Simulation summary

compound & system & functional & remark & reacting Mo-H distance at the transition state [angstrom] & reacting H-W distance at the transition state [angstrom] \\
\hline
W(110) (clean surface) & reaction MoCp2H2 → MoH(C5H5)2* + H* (MoCp2H2 = bis(cyclopentadienyl)dihydridomolybdenum) at a full inhibitor layer of acetylacetone (enol) (bound by Hacac → C5H7O2* + ½ H2; 2.7 per nm²), less one molecule per cell,, lateral cell area: 1.48 nm² & r2SCAN+rVV10 & an unconfirmed saddle & 2.22 & 1.88 \\